With r²SCAN, we obtain for K3NbSe4 (I-43m) a cell volume per atom of 32.5 Å³ per atom.